Computed values

At the r²SCAN level, an In atom (with a share of the trapped electrons; neighbours O at 2.12, 2.19 and 2.29 Å; nearest metal Zn at 2.90 Å; 3.8 Å from the defect) at interstitial H (charge -1; as a hydroxyl; nearest metals Zn at 2.3 Å, Zn at 2.5 Å, In at 2.8 Å, Zn at 3.3 Å and In at 3.3 Å) in a-InZnO (In:Zn = 1:1) (remark: such values missed their lab check, which had only other elements; a learned potential made the glass; it may ionize in a larger cell; metals trap two of the electrons, and in HSE06 such forms are almost never as stable as charge +1) shows a nuclear quadrupole interaction constant C_Q(¹¹⁵In) of 233 MHz and a quadrupolar asymmetry parameter ηQ of 0.72.

According to HSE06 on r2SCAN geometries, an In atom (bonded to 5 O; to 6 O without the defect; 2.40 Å from the defect) at an O vacancy (charge 0; the missing O was bonded to 3 In and 1 Zn; nearest metals In at 2.1 Å, Zn at 2.1 Å, In at 2.1 Å, In at 2.4 Å and In at 3.8 Å) in a-InZnO (In:Zn = 5:1) (remark: such values missed their lab check, which had only other elements; a learned potential made the glass; it may ionize in a larger cell) has a nuclear quadrupole interaction constant C_Q(¹¹⁵In) of 244 MHz.

According to r²SCAN, an In atom (bonded to 4 O; to 5 O without the defect; 2.41 Å from the defect) at an O vacancy holding one H (charge +1; as H on metal; the missing O was bonded to 3 In and 1 Zn; nearest metals Zn at 2.0 Å, In at 2.3 Å, In at 2.4 Å, In at 2.8 Å and In at 2.8 Å) in amorphous In-Ga-Zn oxide (In:Ga:Zn = 5:1:6) (remark: such values missed their lab check, which had only other elements; a learned potential made the glass) has a nuclear quadrupole interaction constant C_Q(¹¹⁵In) of 277 MHz and a quadrupolar asymmetry parameter ηQ of 0.25.

According to HSE06 on r2SCAN geometries, an In atom (bonded to 5 O; 2.84 Å from the defect) at interstitial H (charge +1; as a hydroxyl; nearest metals Ga at 2.5 Å, In at 2.7 Å, In at 2.8 Å, Ga at 3.1 Å and In at 3.1 Å) in a-InGaO (In:Ga = 2:1) (remark: such values missed their lab check, which had only other elements; a learned potential made the glass; includes a lasting rearrangement of the glass) has a nuclear quadrupole interaction constant C_Q(¹¹⁵In) of -232 MHz.

At the r²SCAN level, an In atom (neighbours O at 2.05, 2.11, 2.18 and 2.23 Å; H at 1.71 Å; nearest metal Ga at 3.21 Å; 1.71 Å from the defect) at an O vacancy holding one H (charge -1; as H on metal; the missing O was bonded to 2 In and 1 Ga; nearest metals In at 1.6 Å, Ga at 1.8 Å, In at 2.5 Å, Ga at 3.1 Å and Ga at 3.3 Å) in amorphous In-Ga oxide (In:Ga = 1:2) (remark: such values missed their lab check, which had only other elements; a learned potential made the glass; metals trap two of the electrons, and in HSE06 such forms are almost never as stable as charge +1) shows a nuclear quadrupole interaction constant C_Q(¹¹⁵In) of -360 MHz and a quadrupolar asymmetry parameter ηQ of 0.32.

According to LAK on r2SCAN geometries, an In atom (bonded to 5 O; 2.78 Å from the defect) at interstitial H (charge +1; as a hydroxyl; nearest metals Zn at 2.3 Å, In at 2.6 Å, In at 2.7 Å, In at 2.7 Å and In at 2.8 Å) in a-InZnO (In:Zn = 2:1) (remark: such values missed their lab check, which had only other elements; a learned potential made the glass; the structure isn't a minimum in HSE06) has a nuclear quadrupole interaction constant C_Q(¹¹⁵In) of 280 MHz.

According to HSE06 on r2SCAN geometries, an In atom (bonded to 5 O at 2.08 to 2.25 Å) in amorphous oxide with a metal composition of In:Ga:Zn = 2:1:3 (defect-free, melt-quenched sample 3) (remark: such values missed their lab check, which had only other elements; a learned potential made the glass) has a nuclear quadrupole interaction constant C_Q(¹¹⁵In) of 111 MHz.

According to HSE06 on r2SCAN geometries, an In atom (bonded to 6 O at 2.09 to 2.40 Å) in amorphous oxide with a metal composition of In:Ga:Zn = 3:1:1 (defect-free, melt-quenched sample 6) (remark: such values missed their lab check, which had only other elements; a learned potential made the glass) has a nuclear quadrupole interaction constant C_Q(¹¹⁵In) of -173 MHz.

At the LAK on r2SCAN geometries level, an In atom (bonded to 4 O; to 5 O without the defect; 2.46 Å from the defect) at an O vacancy (charge +2; the missing O was bonded to 4 In; nearest metals In at 2.3 Å, In at 2.5 Å, In at 2.6 Å, In at 2.9 Å and In at 3.2 Å) in amorphous oxide with a metal composition of In:Ga:Zn = 3:2:1 (remark: such values missed their lab check, which had only other elements; a learned potential made the glass) shows a nuclear quadrupole interaction constant C_Q(¹¹⁵In) of -268 MHz.

According to r²SCAN, an In atom (bonded to 5 O; to 6 O without the defect; 2.56 Å from the defect) at an O vacancy (charge +2; the missing O was bonded to 1 In and 3 Zn; nearest metals Zn at 2.0 Å, Zn at 2.2 Å, Zn at 2.5 Å, In at 2.6 Å and In at 3.3 Å) in amorphous In-Zn oxide (In:Zn = 1:5) (remark: such values missed their lab check, which had only other elements; a learned potential made the glass; the sign means little, as η is near 1) has a nuclear quadrupole interaction constant C_Q(¹¹⁵In) of -150 MHz and a quadrupolar asymmetry parameter ηQ of 0.99.

According to HSE06 on r2SCAN geometries, an In atom (bonded to 6 O at 2.09 to 2.43 Å) in amorphous In-Ga oxide (In:Ga = 3:1) (defect-free, quenched sample 7) (remark: such values missed their lab check, which had only other elements; a learned potential made the glass) has a nuclear quadrupole interaction constant C_Q(¹¹⁵In) of -243 MHz.

According to HSE06 on r2SCAN geometries, an In atom (bonded to 6 O; to 5 O without the defect; 3.55 Å from the defect) at an O vacancy (charge 0; the missing O was bonded to 5 Zn; nearest metals Zn at 1.7 Å, Zn at 1.8 Å, Zn at 2.0 Å, Zn at 2.1 Å and Zn at 2.5 Å) in a-InZnO (In:Zn = 1:2) (remark: such values missed their lab check, which had only other elements; a learned potential made the glass; it may ionize in a larger cell) has a nuclear quadrupole interaction constant C_Q(¹¹⁵In) of 115 MHz.

At the HSE06 on r2SCAN geometries level, an In atom (bonded to 6 O at 2.15 to 2.38 Å) (the lower in coupling of 2 such) in amorphous In2O3 (a-In2O3) (defect-free, melt-quenched sample 5) (remark: such values missed their lab check, which had only other elements; a learned potential made the glass) shows a nuclear quadrupole interaction constant C_Q(¹¹⁵In) of -185 MHz.

At the LAK on r2SCAN geometries level, an In atom (bonded to 6 O; to 5 O without the defect; 3.38 Å from the defect) at an O vacancy (charge +2; the missing O was bonded to 2 In, 1 Ga and 1 Zn; nearest metals In at 2.3 Å, In at 2.6 Å, Zn at 2.7 Å, Ga at 2.7 Å and In at 3.4 Å) in amorphous oxide with a metal composition of In:Ga:Zn = 2:3:1 (remark: such values missed their lab check, which had only other elements; a learned potential made the glass) shows a nuclear quadrupole interaction constant C_Q(¹¹⁵In) of 204 MHz.

At the r²SCAN level, an In atom (neighbours O at 2.11, 2.13, 2.16, 2.22, 2.33 and 2.39 Å; nearest metal Ga at 2.90 Å; 3.64 Å from the defect) at an O vacancy (charge +2; the missing O was bonded to 1 In, 2 Ga and 1 Zn; nearest metals Zn at 2.2 Å, Ga at 2.3 Å, Ga at 2.4 Å, In at 2.5 Å and Zn at 3.4 Å) in amorphous oxide with a metal composition of In:Ga:Zn = 3:1:2 (remark: such values missed their lab check, which had only other elements; a learned potential made the glass; the sign means little, as η is near 1) shows a nuclear quadrupole interaction constant C_Q(¹¹⁵In) of -188 MHz and a quadrupolar asymmetry parameter ηQ of 0.95.

According to LAK on r2SCAN geometries, an In atom (bonded to 5 O and 1 H; to 5 O without the defect; 1.99 Å from the defect) at an O vacancy with one H 3.5 Å away (charge -1; as H on metal; the missing O was bonded to 2 In and 1 Ga; the metals nearest to the vacant site are In at 1.7 Å, In at 1.8 Å, In at 2.1 Å, In at 3.0 Å and In at 3.6 Å) in amorphous oxide with a metal composition of In:Ga:Zn = 4:1:1 (remark: such values missed their lab check, which had only other elements; a learned potential made the glass; it may ionize in a larger cell; metals trap two of the electrons, and in HSE06 such forms are almost never as stable as charge +1) has a nuclear quadrupole interaction constant C_Q(¹¹⁵In) of -138 MHz.

According to r²SCAN, an In atom (bonded to 6 O; to 5 O without the defect; 2.74 Å from the defect) at interstitial H (charge +1; as a hydroxyl; nearest metals In at 2.5 Å, Ga at 2.7 Å, In at 2.7 Å, In at 2.8 Å and Ga at 2.9 Å) in a-InGaO (In:Ga = 1:1) (remark: such values missed their lab check, which had only other elements; a learned potential made the glass) has a nuclear quadrupole interaction constant C_Q(¹¹⁵In) of -374 MHz and a quadrupolar asymmetry parameter ηQ of 0.52.

According to r²SCAN, an In atom (bonded to 5 O at 2.08 to 2.19 Å) in amorphous oxide with a metal composition of In:Ga:Zn = 10:1:1 (defect-free, melt-quenched sample 5) (remark: such values missed their lab check, which had only other elements; a learned potential made the glass) has a nuclear quadrupole interaction constant C_Q(¹¹⁵In) of 230 MHz and a quadrupolar asymmetry parameter ηQ of 0.56.

At the r²SCAN level, an In atom (bonded to 5 O; to 6 O without the defect; 2.36 Å from the defect) at an O vacancy holding one H (charge +1; as H on metal; the missing O was bonded to 2 In and 2 Zn; nearest metals Zn at 1.9 Å, Zn at 2.0 Å, In at 2.2 Å, In at 2.4 Å and Ga at 3.3 Å) in amorphous oxide with a metal composition of In:Ga:Zn = 5:1:3 (remark: such values missed their lab check, which had only other elements; a learned potential made the glass; the sign means little, as η is near 1) shows a nuclear quadrupole interaction constant C_Q(¹¹⁵In) of 189 MHz and a quadrupolar asymmetry parameter ηQ of 0.98.

At the r²SCAN level, an In atom (bonded to 4 O; 3.85 Å from the defect) at an O vacancy with one H 2.6 Å away (charge -1; as H on metal; the missing O was bonded to 3 In; the metals nearest to the vacant site are In at 1.7 Å, In at 1.8 Å, In at 2.3 Å, In at 3.1 Å and Ga at 3.4 Å) in amorphous oxide with a metal composition of In:Ga:Zn = 2:1:1 (remark: such values missed their lab check, which had only other elements; a learned potential made the glass; it may ionize in a larger cell; metals trap two of the electrons, and in HSE06 such forms are almost never as stable as charge +1) shows a nuclear quadrupole interaction constant C_Q(¹¹⁵In) of 146 MHz and a quadrupolar asymmetry parameter ηQ of 0.50.

According to r²SCAN, an In atom (with a share of the trapped electrons; neighbours O at 2.09, 2.10 and 2.15 Å; nearest metal In at 2.88 Å; 1.86 Å from the defect) at an O vacancy with one H 2.8 Å away (charge -1; as H on metal; the missing O was bonded to 3 In; the metals nearest to the vacant site are In at 1.9 Å, In at 2.0 Å, In at 2.5 Å, In at 3.1 Å and In at 3.2 Å) in amorphous oxide with a metal composition of In:Ga:Zn = 4:2:3 (remark: such values missed their lab check, which had only other elements; a learned potential made the glass; metals trap two of the electrons, and in HSE06 such forms are almost never as stable as charge +1) has a nuclear quadrupole interaction constant C_Q(¹¹⁵In) of -188 MHz and a quadrupolar asymmetry parameter ηQ of 0.66.

According to r²SCAN, an In atom (bonded to 4 O; to 5 O without the defect; 3.96 Å from the defect) at an O vacancy (charge +2; the missing O was bonded to 1 In and 3 Zn; nearest metals Zn at 2.3 Å, In at 2.3 Å, Zn at 2.6 Å, Zn at 2.7 Å and Zn at 2.7 Å) in a-InZnO (In:Zn = 1:3) (remark: such values missed their lab check, which had only other elements; a learned potential made the glass) has a nuclear quadrupole interaction constant C_Q(¹¹⁵In) of -271 MHz and a quadrupolar asymmetry parameter ηQ of 0.53.